DFT results

r2SCAN with a full core hole run on amorphous gallium zinc oxide with an atomic Ga:Zn ratio of 1:1, O atom (neighbours Ga at 1.87 Å (which has 4 O), Ga at 1.90 Å (5 O), Zn at 1.96 Å (4 O)), melt-quench model no. 2, without defects, 1 eV smearing, energy calibration from the experimental ZnO peak position (remark: such values missed their lab check; a learned potential made the glass) finished: O K-edge absorption onset at a cross section of 0.25 Mb = 532.26 eV, centre of gravity of the oxygen K-edge X-ray absorption spectrum over 528–548 eV = 539.29 eV, O K-edge XANES peak energy (peak 1 of 3) = 534.4 eV, O K-edge photoabsorption peak location (no. 2 of 3) = 541.8 eV, O K-edge XANES peak position (peak 3 of 3) = 544.1 eV
r2SCAN with a full core hole run on amorphous InGaZnO_x (In/Ga/Zn molar ratio 4/2/3), O atom (neighbours Ga at 1.84 Å (which has 4 O), Ga at 1.86 Å (4 O), In at 2.12 Å (6 O)), melt-quench model no. 5, without defects, 1 eV smearing, energy calibration from the experimental ZnO peak position (remark: such values missed their lab check; a learned potential made the glass) finished: O K-edge absorption onset at a cross section of 0.25 Mb = 532.54 eV, centre of gravity of the oxygen K-edge X-ray absorption spectrum over 528–548 eV = 538.73 eV, O K-edge XANES peak energy (peak 1 of 2) = 534.1 eV, O K-edge photoabsorption peak location (no. 2 of 2) = 538.1 eV
r2SCAN with half a core hole run on amorphous InGaZnO_x (In/Ga/Zn molar ratio 3/1/1), O atom (neighbours In at 2.05 Å (which has 6 O), In at 2.12 Å (6 O), In at 2.15 Å (6 O), In at 2.53 Å (6 O)), melt-quench model no. 7, without defects, 1 eV smearing, energy calibration from the experimental ZnO peak position (remark: such values missed their lab check; a learned potential made the glass) finished: O K-edge absorption onset at a cross section of 0.25 Mb = 531.70 eV, centre of gravity of the oxygen K-edge X-ray absorption spectrum over 528–548 eV = 538.61 eV, O K-edge XANES peak energy (peak 1 of 2) = 533.7 eV, O K-edge photoabsorption peak location (no. 2 of 2) = 540.1 eV
LAK with a full core hole on r2SCAN geometries run on amorphous gallium zinc oxide with an atomic Ga:Zn ratio of 1:2, O atom (neighbours Zn at 1.90 Å (which has 4 O), Ga at 1.97 Å (5 O), Zn at 2.02 Å (4 O), Zn at 2.24 Å (4 O)), melt-quench model no. 2, without defects, 1 eV smearing, energy calibration from the experimental ZnO peak position (remark: such values missed their lab check; a learned potential made the glass) finished: O K-edge absorption onset at a cross section of 0.25 Mb = 532.12 eV, centre of gravity of the oxygen K-edge X-ray absorption spectrum over 528–548 eV = 538.35 eV, O K-edge XANES peak energy (peak 1 of 4) = 533.7 eV, O K-edge photoabsorption peak location (no. 2 of 4) = 537.7 eV, O K-edge XANES peak position (peak 3 of 4) = 541.8 eV, 4th peak energy in O K-XANES (of 4 peaks) = 545.9 eV
LAK with a full core hole on r2SCAN geometries run on InGaZnO4 quenched into the amorphous state at 3 K ps⁻¹, O atom (neighbours Ga at 1.84 Å (which has 4 O), Ga at 1.88 Å (4 O), In at 2.09 Å (6 O)), melt-quench model no. 7, without defects, 1 eV smearing, energy calibration from the experimental ZnO peak position (remark: such values missed their lab check; a learned potential made the glass) finished: O K-edge absorption onset at a cross section of 0.25 Mb = 532.71 eV, centre of gravity of the oxygen K-edge X-ray absorption spectrum over 528–548 eV = 538.70 eV, O K-edge XANES peak energy (peak 1 of 3) = 534.4 eV, O K-edge photoabsorption peak location (no. 2 of 3) = 539.3 eV, O K-edge XANES peak position (peak 3 of 3) = 547.2 eV
r2SCAN with a full core hole run on amorphous Ga-Zn oxide (Ga:Zn = 1:5), O atom (neighbours Zn at 1.95 Å (which has 3 O), Zn at 1.97 Å (4 O), Zn at 2.02 Å (4 O), Zn at 2.02 Å (4 O); 2.99 Å from the defect) at an O vacancy (charge 0; the missing O was bonded to 2 Ga and 1 Zn; nearest metals Ga at 1.5 Å, Ga at 1.5 Å, Zn at 2.1 Å, Zn at 3.0 Å and Zn at 3.4 Å), 1 eV broadening, energy scale calibrated to ZnO's measured peak (remark: such values missed their lab check; a learned potential made the glass) finished: O K-edge absorption onset at a cross section of 0.25 Mb = 531.88 eV, centre of gravity of the oxygen K-edge X-ray absorption spectrum over 528–548 eV = 538.79 eV, O K-edge XANES peak energy (peak 1 of 3) = 534.7 eV, O K-edge photoabsorption peak location (no. 2 of 3) = 537.2 eV, O K-edge XANES peak position (peak 3 of 3) = 543.2 eV
r2SCAN with half a core hole run on amorphous indium zinc oxide with an atomic In:Zn ratio of 1:5, O atom (neighbours Zn at 1.88 Å (which has 4 O), Zn at 1.92 Å (4 O), In at 2.09 Å (5 O)), melt-quench model no. 1, without defects, 1 eV smearing, energy calibration from the experimental ZnO peak position (remark: such values missed their lab check; a learned potential made the glass) finished: O K-edge absorption onset at a cross section of 0.25 Mb = 530.74 eV, centre of gravity of the oxygen K-edge X-ray absorption spectrum over 528–548 eV = 538.66 eV, O K-edge XANES peak energy (peak 1 of 4) = 533.6 eV, O K-edge photoabsorption peak location (no. 2 of 4) = 536.6 eV, O K-edge XANES peak position (peak 3 of 4) = 541.4 eV, 4th peak energy in O K-XANES (of 4 peaks) = 546.3 eV
LAK with a full core hole on r2SCAN geometries run on amorphous In-Ga-Zn oxide (In:Ga:Zn = 1:4:1), mean spectrum of 8 random O atoms, defect-free, quenched sample 6, 1 eV broadening, energy scale calibrated to ZnO's measured peak (remark: such values missed their lab check; a learned potential made the glass) finished: O K-edge absorption onset at a cross section of 0.25 Mb = 532.25 eV, centre of gravity of the oxygen K-edge X-ray absorption spectrum over 528–548 eV = 538.64 eV, energy of the absorption maximum in the single-peaked O K-edge spectrum = 535.0 eV
r2SCAN with a full core hole run on amorphous In-Zn oxide (In:Zn = 1:2), O atom (of those within 4 Å) whose 1s level changes most at an O vacancy (charge 0) (remark: such values missed their lab check; a learned potential made the glass; some sites may ionize in a larger cell; some sites aren't minima in HSE06; some sites include a lasting rearrangement of the glass) finished: mean O K-edge onset energy of the 9 sites coordinated by 1 In and 3 Zn (at a cross section of 0.25 Mb, 1 eV broadening, aligned to the experimental ZnO peak) = 531.68 eV, mean O K-edge centroid energy for 26 sites (528–548 eV window, 1 eV broadening, calibrated against the experimental ZnO peak) = 538.47 eV, O K-edge absorption centroid (528–548 eV, 1 eV broadening, calibrated to the measured ZnO peak, minimum over 26 sites) = 538.15 eV, O K-edge absorption centroid (528–548 eV, 1 eV broadening, calibrated to the measured ZnO peak, maximum over 26 sites) = 538.79 eV, 1σ width of the distribution of O K-edge spectral centroids over 26 absorbing sites = 0.19 eV, centroid of the O K-edge X-ray absorption spectrum from 528 to 548 eV, broadened by 1 eV, aligned to the experimental peak of ZnO and averaged over the 8 O sites coordinated by 2 In and 2 Zn = 538.38 eV
LAK with a full core hole on r2SCAN geometries run on amorphous InGaZnO_x (In/Ga/Zn molar ratio 10/1/1), O atom (neighbours In at 2.11 Å (which has 5 O), In at 2.17 Å (5 O), In at 2.17 Å (6 O), In at 2.18 Å (6 O)), melt-quench model no. 6, without defects, 1 eV smearing, energy calibration from the experimental ZnO peak position (remark: such values missed their lab check; a learned potential made the glass) finished: O K-edge absorption onset at a cross section of 0.25 Mb = 531.96 eV, centre of gravity of the oxygen K-edge X-ray absorption spectrum over 528–548 eV = 538.43 eV, O K-edge XANES peak energy (peak 1 of 4) = 533.9 eV, O K-edge photoabsorption peak location (no. 2 of 4) = 537.8 eV, O K-edge XANES peak position (peak 3 of 4) = 540.0 eV, 4th peak energy in O K-XANES (of 4 peaks) = 545.4 eV
LAK with a full core hole on r2SCAN geometries run on amorphous InGaZnO_x (In/Ga/Zn molar ratio 1/1/4), O atom (of a hydroxyl; neighbours Zn at 2.03 Å (which has 4 O), Zn at 2.12 Å (5 O), In at 2.14 Å (5 O); H at 0.995 Å; 1.0 Å from the defect) at interstitial H (charge +1; as a hydroxyl; nearest metals Zn at 2.4 Å, Zn at 2.4 Å, Zn at 2.4 Å, Zn at 2.6 Å and In at 2.7 Å), 1 eV line broadening, absolute energy scale set by the measured peak of ZnO (remark: such values missed their lab check; a learned potential made the glass; includes a lasting rearrangement of the glass) finished: O K-edge absorption onset at a cross section of 0.25 Mb = 533.33 eV, centre of gravity of the oxygen K-edge X-ray absorption spectrum over 528–548 eV = 539.86 eV, O K-edge XANES peak energy (peak 1 of 3) = 536.9 eV, O K-edge photoabsorption peak location (no. 2 of 3) = 540.8 eV, O K-edge XANES peak position (peak 3 of 3) = 545.7 eV
r2SCAN with half a core hole run on amorphous indium gallium oxide with an atomic In:Ga ratio of 1:5, O atom (of a hydroxyl; neighbours Ga at 1.96 Å (which has 5 O), In at 2.15 Å (6 O); H at 0.995 Å; 1.0 Å from the defect) at interstitial H (charge +1; as a hydroxyl; nearest metals Ga at 2.4 Å, Ga at 2.5 Å, In at 2.5 Å, Ga at 2.8 Å and Ga at 2.9 Å), 1 eV line broadening, absolute energy scale set by the measured peak of ZnO (remark: such values missed their lab check; a learned potential made the glass) finished: O K-edge absorption onset at a cross section of 0.25 Mb = 533.90 eV, centre of gravity of the oxygen K-edge X-ray absorption spectrum over 528–548 eV = 540.48 eV, O K-edge XANES peak energy (peak 1 of 2) = 535.7 eV, O K-edge photoabsorption peak location (no. 2 of 2) = 540.7 eV
LAK with a full core hole on r2SCAN geometries run on amorphous indium gallium oxide with an atomic In:Ga ratio of 1:2, O atom (neighbours Ga at 2.04 Å (which has 5 O), In at 2.14 Å (5 O), In at 2.26 Å (6 O), In at 2.26 Å (5 O); 2.24 Å from the defect) at an O vacancy (charge +2; the missing O was bonded to 3 In and 1 Ga; nearest metals In at 2.3 Å, In at 2.3 Å, Ga at 2.5 Å, In at 2.9 Å and Ga at 3.6 Å), 1 eV line broadening, absolute energy scale set by the measured peak of ZnO (remark: such values missed their lab check; a learned potential made the glass; includes a lasting rearrangement of the glass) finished: O K-edge absorption onset at a cross section of 0.25 Mb = 531.95 eV, centre of gravity of the oxygen K-edge X-ray absorption spectrum over 528–548 eV = 538.07 eV, O K-edge XANES peak energy (peak 1 of 2) = 533.3 eV, O K-edge photoabsorption peak location (no. 2 of 2) = 544.0 eV
r2SCAN with half a core hole run on amorphous InGaZnO_x (In/Ga/Zn molar ratio 1/2/1), O atom (of a hydroxyl; neighbours Ga at 1.88 Å (which has 4 O), In at 2.21 Å (6 O); H at 1.000 Å; 1.0 Å from the defect) at interstitial H (charge +1; as a hydroxyl; nearest metals Ga at 2.3 Å, In at 2.6 Å, Ga at 2.8 Å, Ga at 2.8 Å and Ga at 2.9 Å), 1 eV line broadening, absolute energy scale set by the measured peak of ZnO (remark: such values missed their lab check; a learned potential made the glass) finished: O K-edge absorption onset at a cross section of 0.25 Mb = 533.74 eV, centre of gravity of the oxygen K-edge X-ray absorption spectrum over 528–548 eV = 540.13 eV, O K-edge XANES peak energy (peak 1 of 3) = 535.7 eV, O K-edge photoabsorption peak location (no. 2 of 3) = 538.0 eV, O K-edge XANES peak position (peak 3 of 3) = 540.6 eV
LAK with a full core hole on r2SCAN geometries run on amorphous indium zinc oxide with an atomic In:Zn ratio of 5:1, O atom (neighbours In at 2.11 Å (which has 5 O), In at 2.12 Å (5 O), In at 2.23 Å (6 O), In at 2.27 Å (6 O); 3.8 Å from the defect) at an O vacancy (charge +2; the missing O was bonded to 3 In; nearest metals In at 1.9 Å, In at 2.1 Å, In at 3.0 Å, In at 3.6 Å and In at 3.7 Å), 1 eV line broadening, absolute energy scale set by the measured peak of ZnO (remark: such values missed their lab check; a learned potential made the glass; includes a lasting rearrangement of the glass) finished: O K-edge absorption onset at a cross section of 0.25 Mb = 531.29 eV, centre of gravity of the oxygen K-edge X-ray absorption spectrum over 528–548 eV = 538.45 eV, O K-edge XANES peak energy (peak 1 of 3) = 532.8 eV, O K-edge photoabsorption peak location (no. 2 of 3) = 537.2 eV, O K-edge XANES peak position (peak 3 of 3) = 542.8 eV
r2SCAN with a full core hole run on amorphous In-Ga-Zn oxide (In:Ga:Zn = 4:1:1), hydroxyl's O at interstitial H (charge +1) (remark: such values missed their lab check; a learned potential made the glass; some sites aren't minima in HSE06; some sites include a lasting rearrangement of the glass) finished: mean O K-edge onset energy of the 6 sites coordinated by 2 In and 1 Zn (at a cross section of 0.25 Mb, 1 eV broadening, aligned to the experimental ZnO peak) = 533.23 eV, O K-edge XAS onset energy averaged over the 11 sites coordinated by 3 In (at a cross section of 0.25 Mb, broadened by 1 eV, aligned to the experimental ZnO peak) = 533.18 eV, mean O K-edge centroid energy for 30 sites (528–548 eV window, 1 eV broadening, calibrated against the experimental ZnO peak) = 539.32 eV, O K-edge absorption centroid (528–548 eV, 1 eV broadening, calibrated to the measured ZnO peak, minimum over 30 sites) = 538.73 eV, O K-edge absorption centroid (528–548 eV, 1 eV broadening, calibrated to the measured ZnO peak, maximum over 30 sites) = 539.90 eV, 1σ width of the distribution of O K-edge spectral centroids over 30 absorbing sites = 0.28 eV
r2SCAN with half a core hole run on amorphous indium gallium oxide with an atomic In:Ga ratio of 2:1, O atom (of those within 4 Å) whose 1s level changes most at an O vacancy (charge +2) (remark: such values missed their lab check; a learned potential made the glass; some sites aren't minima in HSE06; some sites include a lasting rearrangement of the glass) finished: O K-edge XAS onset energy averaged over the 5 sites coordinated by 3 In (at a cross section of 0.25 Mb, broadened by 1 eV, aligned to the experimental ZnO peak) = 531.10 eV, mean O K-edge onset energy of the 6 sites coordinated by 3 In and 1 Ga (at a cross section of 0.25 Mb, 1 eV broadening, aligned to the experimental ZnO peak) = 531.48 eV, mean O K-edge onset energy of the 4 sites coordinated by 1 In and 2 Ga (at a cross section of 0.25 Mb, 1 eV broadening, aligned to the experimental ZnO peak) = 532.42 eV, mean O K-edge centroid energy for 35 sites (528–548 eV window, 1 eV broadening, calibrated against the experimental ZnO peak) = 538.67 eV, O K-edge absorption centroid (528–548 eV, 1 eV broadening, calibrated to the measured ZnO peak, minimum over 35 sites) = 537.95 eV, O K-edge absorption centroid (528–548 eV, 1 eV broadening, calibrated to the measured ZnO peak, maximum over 35 sites) = 539.35 eV
r2SCAN with half a core hole run on amorphous In-Zn oxide (In:Zn = 2:1), O atom (neighbours In at 2.14 Å (which has 5 O), In at 2.16 Å (5 O), In at 2.30 Å (6 O), In at 2.33 Å (6 O)), defect-free, quenched sample 7, 1 eV broadening, energy scale calibrated to ZnO's measured peak (remark: such values missed their lab check; a learned potential made the glass) finished: O K-edge absorption onset at a cross section of 0.25 Mb = 531.29 eV, centre of gravity of the oxygen K-edge X-ray absorption spectrum over 528–548 eV = 538.05 eV, O K-edge XANES peak energy (peak 1 of 3) = 533.4 eV, O K-edge photoabsorption peak location (no. 2 of 3) = 537.0 eV, O K-edge XANES peak position (peak 3 of 3) = 538.9 eV
r2SCAN with half a core hole run on amorphous InGaZnO_x (In/Ga/Zn molar ratio 5/1/3), O atom (neighbours Ga at 1.93 Å (which has 4 O), Zn at 2.09 Å (5 O), In at 2.15 Å (5 O), In at 2.18 Å (6 O)), melt-quench model no. 2, without defects, 1 eV smearing, energy calibration from the experimental ZnO peak position (remark: such values missed their lab check; a learned potential made the glass) finished: O K-edge absorption onset at a cross section of 0.25 Mb = 532.08 eV, centre of gravity of the oxygen K-edge X-ray absorption spectrum over 528–548 eV = 538.60 eV, O K-edge XANES peak energy (peak 1 of 2) = 536.7 eV, O K-edge photoabsorption peak location (no. 2 of 2) = 539.5 eV
r2SCAN with a full core hole run on amorphous Ga-Zn oxide (Ga:Zn = 2:1), O atom (neighbours Ga at 1.82 Å (which has 4 O), Ga at 1.88 Å (4 O), Zn at 1.99 Å (4 O)), defect-free, quenched sample 6, 1 eV broadening, energy scale calibrated to ZnO's measured peak (remark: such values missed their lab check; a learned potential made the glass) finished: O K-edge absorption onset at a cross section of 0.25 Mb = 532.43 eV, centre of gravity of the oxygen K-edge X-ray absorption spectrum over 528–548 eV = 539.33 eV, O K-edge XANES peak energy (peak 1 of 3) = 533.7 eV, O K-edge photoabsorption peak location (no. 2 of 3) = 539.9 eV, O K-edge XANES peak position (peak 3 of 3) = 542.4 eV
r2SCAN with half a core hole run on amorphous In-Ga-Zn oxide (In:Ga:Zn = 2:3:1), O atom (neighbours Ga at 1.85 Å (which has 4 O), Ga at 2.00 Å (5 O), In at 2.10 Å (6 O)), defect-free, quenched sample 8, 1 eV broadening, energy scale calibrated to ZnO's measured peak (remark: such values missed their lab check; a learned potential made the glass) finished: O K-edge absorption onset at a cross section of 0.25 Mb = 531.98 eV, centre of gravity of the oxygen K-edge X-ray absorption spectrum over 528–548 eV = 539.09 eV, O K-edge XANES peak energy (peak 1 of 2) = 534.6 eV, O K-edge photoabsorption peak location (no. 2 of 2) = 541.5 eV
r2SCAN with half a core hole run on amorphous InGaZnO_x (In/Ga/Zn molar ratio 3/2/1), O atom (neighbours Zn at 1.90 Å (which has 4 O), Zn at 1.99 Å (4 O), In at 2.14 Å (6 O), In at 2.42 Å (6 O)), melt-quench model no. 7, without defects, 1 eV smearing, energy calibration from the experimental ZnO peak position (remark: such values missed their lab check; a learned potential made the glass) finished: O K-edge absorption onset at a cross section of 0.25 Mb = 531.50 eV, centre of gravity of the oxygen K-edge X-ray absorption spectrum over 528–548 eV = 538.69 eV, O K-edge XANES peak energy (peak 1 of 3) = 533.9 eV, O K-edge photoabsorption peak location (no. 2 of 3) = 537.3 eV, O K-edge XANES peak position (peak 3 of 3) = 542.4 eV
LAK with a full core hole on r2SCAN geometries run on amorphous form of In2O3, O atom (neighbours In at 2.15 Å (which has 5 O), In at 2.22 Å (6 O), In at 2.23 Å (5 O), In at 2.33 Å (6 O)), melt-quench model no. 5, without defects, 1 eV smearing, energy calibration from the experimental ZnO peak position (remark: such values missed their lab check; a learned potential made the glass) finished: O K-edge absorption onset at a cross section of 0.25 Mb = 531.56 eV, centre of gravity of the oxygen K-edge X-ray absorption spectrum over 528–548 eV = 537.75 eV, O K-edge XANES peak energy (peak 1 of 3) = 533.4 eV, O K-edge photoabsorption peak location (no. 2 of 3) = 537.9 eV, O K-edge XANES peak position (peak 3 of 3) = 541.0 eV